First-principles data

| Compound | System | Functional | Spin-state splitting E_triplet − E_quintet (no ZPE) [eV] |
|---|---|---|---|
| gaseous MoF(OH) | name: fluoro(hydroxo)molybdenum | B2GP-PLYP-D3(BJ)//ωB97X-D3(BJ) | 0.60 |